* MgSn₂Cl₆ (No. 12): evGW0@r2SCAN calculated smallest direct gap 5.327 eV